We ran PBEsol on trigonal SnSi2Ge (space group #156) (remark: doubtful: it includes the strain energy of another functional's geometry) and found that its E_mix (ref. SnGe3 and SnSi3, both P3m1) is 17.02 meV per atom.